When LiAlSiS₄ (No. 82) is calculated with time-dependent LDA, the main EELS peak energy (TDDFT) is 18.9 eV.